- Mg3PtAu2 (space group P4/mmm, #123), (1 0 1)-oriented surface, slab thickness = 9.1 Å: GGA-PBEsol surface energy γ 1.34 J/m^2
- HfTiNi2Si2 (space group Amm2, #38): r2SCAN+rVV10 electronic density of states near the Fermi level (within about 0.4 eV) 0.595 states/eV per atom
- Lu4Al3GaC4 (space group Cm): r²SCAN crystal density 8.162 g/cm³, average distance from each atom to its closest neighbor 2.156 Å, unit cell dimension a 6.684 Å, b 9.765 Å, unit-cell parameter c 5.846 Å, angle β between the conventional lattice vectors a and c 106.6 °
- PdNiCuIn2 (space group P3m1, #156), neutral Pd self-interstitial (Pd_i), supercell size: 30 atoms, reference: pure elements: PET-OMat-S (machine-learned potential) E_f -1.55 eV
- Sc5Si3 (space group P63/mcm, #193): HSE electronic density of states near the Fermi level (within about 0.4 eV) 0.432 states/eV per atom
- Ti4MoBi (space group C2/m, #12): DFT-LDA (remark: doubtful: it includes the strain energy of another functional's geometry) heat of formation -0.13 eV/atom
- Pb4Sn2Te5Se (space group C2/m, #12): WC (remark: doubtful: it includes the strain energy of another functional's geometry) heat of formation -0.40 eV/atom
- IrAu8 (space group I4/mmm, #139), Cu on the Au site (CuAu) (next to 11 Au and 1 Ir), 6.25% Cu substitution: HISS electronic density of states near the Fermi level (within about 0.4 eV) 0.357 states/eV per atom
- CsRbCd2P2 (space group P-3m1, #164), Ge on the P site (GeP), 1-in-8 replacement: HSE energy of substitution 1.64 eV
- Mo3Se3STe2 (space group Cm, #8): rVV10 average volume per atom 22.6 Å³ per atom
- TaIr (space group Pmma, #51), Mn on the Ta site (MnTa) (site 2 of 2), 1-in-12 replacement: PET-OMat-S (machine-learned potential) energy of substitution 0.52 eV
- WPt2 (space group Immm, #71), In on the Pt site (InPt), 10% In substitution: GGA-PBEsol electronic density of states near the Fermi level (within about 0.4 eV) 0.551 states/eV per atom
- PdSnS (space group Pca21), (010) surface, 18.3 Å film: DFT-LDA (remark: doubtful: it includes the strain energy of another functional's geometry) surface energy γ 1.13 J/m^2
- Ca2PtAl3 (space group R-3m): SevenNet-0 (machine-learned potential) shear modulus (VRH average) 22.05 GPa, E_Hill 60.67 GPa, C11 104.5 GPa, C12 63.60 GPa, C13 67.71 GPa, C33 127.8 GPa
- Cu2ZrF8 (space group I422, #97), (1 0 1)-oriented surface, slab thickness = 4.7 Å: HSE (remark: doubtful: two programs disagree under PBEsol) calculated energy gap 4.55 eV
- SnGe8Si (space group R3m, #160), C on the Ge site (CGe) (site 4 of 8), 1-in-24 replacement: r²SCAN electronic density of states near the Fermi level (within about 0.4 eV) 0.069 states/eV per atom
- Ti2V5W5 (space group P3m1, #156), Ta on the vanadium site (Ta_V) (next to 2 Ti, 3 V and 9 W), 1-in-15 replacement: SevenNet-l3i5 (machine-learned potential) energy of substitution -0.08 eV
- Sb2AsSe2 (space group C2/m, #12), isolated sheet, 2L: rVV10 calculated energy gap 0.33 eV
- K2NaInI4 (space group P2/m, #10), neutral K vacancy (VK) (site 1 of 2), 32-atom supercell: HLE17 net spin magnetisation per cell 1 Bohr magnetons, highest spin moment of any atom 0.284 Bohr magnetons
- Nb4SeS (space group Imma, #74): rVV10 electronic density of states near the Fermi level (within about 0.4 eV) 0.653 states/eV per atom, shear modulus (VRH average) 43.48 GPa, E_Hill 109.8 GPa, ΔH_mix relative to Nb2Se (P4/nmm) and Nb2S (P4/nmm) 3.198 meV/atom, VRH Poisson's ratio 0.263
- Ba4Ir2O9 (space group P-3m1, #164): GGA-PBEsol electronic density of states near the Fermi level (within about 0.4 eV) 0.488 states/eV per atom, spin polarisation in the vicinity of the Fermi level -5.01 %, highest spin moment of any atom 1.010 Bohr magnetons
- In2Al2AsSb3 (space group Pm), neutral In vacancy (next to 4 Sb), 32-atom cell, from the pure elements: r²SCAN E_f 2.40 eV
- AgCuO2 (space group P63/mmc), Cd substituting for Cu, 1 in 8: HSE electronic density of states near the Fermi level (within about 0.4 eV) 0.065 states/eV per atom, spin polarisation in the vicinity of the Fermi level -61.30 %, net spin magnetisation per cell 15 Bohr magnetons, highest spin moment of any atom 1.057 Bohr magnetons
- Cd3S2Se (space group P63mc), (10-10) surface, 7.3 Å film: HSE12s calculated energy gap 2.38 eV
- Mg4Bi3 (space group I-43d, #220): HSE heat of formation -0.22 eV/atom
- CdHfF6, thin film exposing the (001) face, thickness ≈ 8 Å: HSE12s ionization potential (IP) 12.03 eV
- delta-Pd2Al3 (space group P-3m1), Pb substituting for Al (11-fold site), 1 in 27: r²SCAN energy of substitution 1.70 eV
- Ge6C (space group R3m, #160), neutral Ge vacancy (VGe) (site 2 of 12), 42-atom supercell, C-rich conditions: MACE-MPA-0 (machine-learned potential) E_f 1.45 eV
- Ti2W (space group P21/m, #11), (0 1 0)-oriented surface, slab thickness = 11.2 Å: HSE work function φ 4.39 eV
- Y5Bi4Te (space group I4/m, #87), (1 0 0)-oriented surface, slab thickness = 9.8 Å: PET-OMat-S (machine-learned potential) surface energy γ 0.62 J/m^2
- Ba2HfO4 (space group I4/mmm), (001) surface, 13.3 Å film: DFT-LDA (remark: doubtful: it includes the strain energy of another functional's geometry) surface energy γ 0.78 J/m^2
- Y3Pt2Ni (space group P21/m, #11), (1 0 0)-oriented surface, slab thickness = 10.9 Å: HSE (remark: doubtful: it includes the strain energy of another functional's geometry) surface energy γ 1.12 J/m^2